compound & space group & system & theory & remark & result \\
\hline
tetragonal manganese cobalt gallium silicide Mn4Co2GaSi & P-4m2, #115 & +2.4% biaxial strain in the (001) plane, other dimensions held & PBEsol & doubtful & electronic DOS in a window of about ±0.2 eV centered on the Fermi energy 0.574 states/eV per atom; spin polarization near the Fermi level 87.39 %; maximum local spin moment 2.749 μ_B; E_strained − E_unstrained 17.23 meV per atom; avg. in-plane stress (+ = tension) 10.01 GPa \\
tetragonal magnesium ruthenium cobalt carbide MgRuCo2C & P4/mmm, #123 & +1.5% biaxial strain in the (001) plane & r²SCAN & doubtful: the run may have ended in a false, metastable or unconverged electronic or spin state & electronic DOS in a window of about ±0.2 eV centered on the Fermi energy 0.840 states/eV per atom; spin polarization near the Fermi level -61.87 %; maximum local spin moment 1.497 μ_B; orbital part of the moment on the most strongly magnetic element 0.055 μ_B; E_strained − E_unstrained 23.40 meV per atom; avg. in-plane stress (+ = tension) 3.991 GPa \\
trigonal TaSiGe & P3_112, #151 & -2.4% uniaxial strain along [0001], other dimensions held & HSE06 & - & electronic DOS in a window of about ±0.2 eV centered on the Fermi energy 0.271 states/eV per atom; E_strained − E_unstrained 14.08 meV per atom; uniaxial stress σ (positive in tension) -12.87 GPa \\
tetragonal niobium molybdenum chromium nitride NbMo2CrN2 & P4mm, #99 & +1% biaxial strain in the (001) plane & r²SCAN & doubtful & electronic DOS in a window of about ±0.2 eV centered on the Fermi energy 0.450 states/eV per atom; spin polarization near the Fermi level 18.17 %; maximum local spin moment 2.820 μ_B; E_strained − E_unstrained 3.131 meV per atom; avg. in-plane stress (+ = tension) 4.350 GPa \\
cubic intermetallic VFe3 & Pm-3n, #223 & - & PBEsol+SOC & doubtful & electronic DOS in a window of about ±0.2 eV centered on the Fermi energy 0.745 states/eV per atom; maximum local spin moment 2.159 μ_B; largest orbital moment magnitude on any atom 0.054 μ_B \\
tetragonal lead ruthenium tantalum oxide Pb2RuTaO6 & P4/mmm, #123 & +2% biaxial strain in the (110) plane, other dimensions held & r²SCAN & - & electronic DOS in a window of about ±0.2 eV centered on the Fermi energy 0.218 states/eV per atom; spin polarization near the Fermi level -95.63 %; maximum local spin moment 0.763 μ_B; E_strained − E_unstrained 12.51 meV per atom; avg. in-plane stress (+ = tension) 7.762 GPa \\
tetragonal Sc4SbS3 & I4/mmm, #139 & on the lattice of Sc4AsS3 & r²SCAN & - & electronic DOS in a window of about ±0.2 eV centered on the Fermi energy 0.442 states/eV per atom \\
orthorhombic intermetallic Co2Ag3Ru3 & Amm2, #38 & - & r²SCAN & - & electronic DOS in a window of about ±0.2 eV centered on the Fermi energy 0.947 states/eV per atom; spin polarization near the Fermi level -2.65 %; maximum local spin moment 1.763 μ_B \\
orthorhombic ZrHf3C3N & Amm2, #38 & - & LAK & - & electronic DOS in a window of about ±0.2 eV centered on the Fermi energy 0.149 states/eV per atom \\
monoclinic rhodium rhenium arsenide Rh3ReAs4 & Pm, #6 & +1% biaxial strain in the (001) plane & HSE06 & - & electronic DOS in a window of about ±0.2 eV centered on the Fermi energy 0.388 states/eV per atom; E_strained − E_unstrained 2.694 meV per atom; avg. in-plane stress (+ = tension) 2.789 GPa \\
HfRhPdZn & I-4m2 & - & rSCAN & - & electronic DOS in a window of about ±0.2 eV centered on the Fermi energy 0.301 states/eV per atom; mean Fermi speed 6.722 10⁵ m/s \\
hexagonal manganese tungsten carbide MnWC2 & P6_3/mmc, #194 & - & PBEsol & - & electronic DOS in a window of about ±0.2 eV centered on the Fermi energy 0.497 states/eV per atom; Voigt–Reuss–Hill shear modulus 279.8 GPa; polycrystalline Young's modulus (Hill) 674.0 GPa; elastic stiffness c11 688.5 GPa; elastic stiffness c12 176.5 GPa; elastic stiffness c13 212.1 GPa \\
V2PdCu & P4/mmm & - & r²SCAN & - & electronic DOS in a window of about ±0.2 eV centered on the Fermi energy 0.872 states/eV per atom; mean Fermi speed 3.252 10⁵ m/s \\
rhombohedral yttrium oxide Y3O2 & R-3m, #166 & on the lattice of Y3N2 & LDA & doubtful: the average over energy may be far from the value at the Fermi level itself, and can even change the other way & electronic DOS in a window of about ±0.2 eV centered on the Fermi energy 0.856 states/eV per atom \\
tetragonal ordered Ta0.5Nb0.5Mo4 & P4/m, #83 & - & r²SCAN & - & electronic DOS in a window of about ±0.2 eV centered on the Fermi energy 0.465 states/eV per atom \\
trigonal TaHf2S2Se4 & P3m1, #156 & +1.6% uniaxial strain along [0001], other dimensions held & r2SCAN+rVV10 & - & electronic DOS in a window of about ±0.2 eV centered on the Fermi energy 0.286 states/eV per atom; E_strained − E_unstrained 0.553 meV per atom; uniaxial stress σ (positive in tension) 0.559 GPa \\
rhombohedral intermetallic Ag7Cu & R-3m, #166 & -1% biaxial strain in the (0001) plane & N12 & - & electronic DOS in a window of about ±0.2 eV centered on the Fermi energy 0.265 states/eV per atom \\
tetragonal intermetallic Zn8Sn & I4/mmm, #139 & on the lattice of Cu8Sn & PBEsol & - & electronic DOS in a window of about ±0.2 eV centered on the Fermi energy 0.254 states/eV per atom \\
orthorhombic copper lead magnesium oxide CuPbMg2O4 & Pmm2, #25 & - & rev-vdW-DF2 & - & electronic DOS in a window of about ±0.2 eV centered on the Fermi energy 0.215 states/eV per atom; spin polarization near the Fermi level 28.03 %; maximum local spin moment 0.321 μ_B \\
trigonal MoNb2Se4Te2 & P3m1, #156 & - & r²SCAN & - & electronic DOS in a window of about ±0.2 eV centered on the Fermi energy 0.347 states/eV per atom; spin polarization near the Fermi level -48.04 %; maximum local spin moment 0.612 μ_B \\
tetragonal intermetallic Ti2RuNi2Al5 & P4/mmm, #123 & - & r2SCAN+rVV10 & - & electronic DOS in a window of about ±0.2 eV centered on the Fermi energy 0.583 states/eV per atom \\
tetragonal intermetallic FeCo2Al4 & I4/mmm, #139 & - & WC & - & electronic DOS in a window of about ±0.2 eV centered on the Fermi energy 0.475 states/eV per atom; maximum local spin moment 0.000 μ_B \\
tetragonal CdCuGe2As4 & I-4, #82 & +2.4% biaxial strain in the (001) plane & MS1 & doubtful: the average over energy may be far from the value at the Fermi level itself, and can even change the other way & electronic DOS in a window of about ±0.2 eV centered on the Fermi energy 0.471 states/eV per atom \\
CoSc2O & R-3m & -2% uniaxial strain along [0001] & r2SCAN+rVV10 & - & electronic DOS in a window of about ±0.2 eV centered on the Fermi energy 0.662 states/eV per atom; mean Fermi speed 3.186 10⁵ m/s; E_strained − E_unstrained 3.491 meV per atom; uniaxial stress σ (positive in tension) -4.341 GPa \\
PdNi2InSb & P3m1 & - & BEEF-vdW & - & electronic DOS in a window of about ±0.2 eV centered on the Fermi energy 0.599 states/eV per atom \\
VNiSi & P-62m & - & PBEsol+SOC & not the ground state & electronic DOS in a window of about ±0.2 eV centered on the Fermi energy 0.922 states/eV per atom; maximum local spin moment 0.739 μ_B; largest orbital moment magnitude on any atom 0.011 μ_B \\
monoclinic intermetallic Ag8Cu & C2/m, #12 & - & PBEsol & - & electronic DOS in a window of about ±0.2 eV centered on the Fermi energy 0.247 states/eV per atom \\
tetragonal vanadium silicide V2Si & I4/mcm, #140 & - & r²SCAN & - & electronic DOS in a window of about ±0.2 eV centered on the Fermi energy 1.017 states/eV per atom \\
cubic yttrium titanium oxide Y3TiO & Pm-3m, #221 & on the lattice of Y3ZrO & PBEsol & - & electronic DOS in a window of about ±0.2 eV centered on the Fermi energy 1.313 states/eV per atom; spin polarization near the Fermi level 8.14 %; Voigt–Reuss–Hill shear modulus 38.45 GPa; polycrystalline Young's modulus (Hill) 96.54 GPa; elastic stiffness c11 95.80 GPa; elastic stiffness c12 50.73 GPa \\
Ba2Pt3CuSn4 & P-4m2 & +4.5% uniaxial strain along [001] & PBEsol & - & electronic DOS in a window of about ±0.2 eV centered on the Fermi energy 0.519 states/eV per atom; uniaxial stress σ (positive in tension) 2.827 GPa \\
tetragonal vanadium cobalt silicide V5CoSi2 & P-4m2, #115 & +1.2% uniaxial strain along [110] & r²SCAN & - & electronic DOS in a window of about ±0.2 eV centered on the Fermi energy 0.727 states/eV per atom; E_strained − E_unstrained 1.713 meV per atom; uniaxial stress σ (positive in tension) 3.802 GPa \\
hexagonal aluminum gold boride AlAuB4 & P6/mmm, #191 & at 9 GPa & HSE06 & - & electronic DOS in a window of about ±0.2 eV centered on the Fermi energy 0.089 states/eV per atom \\